Calculated properties

Q: What does r2SCAN give for Be(B)–Si(B) in cubic BN (F-43m) (charge 0) (remark: such values missed their lab check, which had only other elements)?
A: The B 1s binding-energy shift from the defect-free crystal in the initial-state approximation (average of 2 atoms 2.8 Å from the defect center) is -0.20 eV, the B 1s binding-energy shift from the defect-free crystal in the initial-state approximation (average of 2 atoms 3.3 Å from the defect center) is -0.25 eV, the B 1s binding-energy shift from the defect-free crystal in the initial-state approximation (average of 2 atoms 3.4 Å from the defect center) is -0.27 eV, the initial-state B 1s core-level shift ΔEB with respect to the perfect crystal for the atom at 3.5 Å from the defect centre is 0.36 eV and the initial-state B 1s core-level shift ΔEB with respect to the perfect crystal for the atom at 3.8 Å from the defect centre is -0.33 eV.